Calculated properties

With DFT (r2SCAN), we obtain for tetragonal intermetallic Zr5RhCu4 (P4/mmm) a formation energy of -0.25 eV/atom.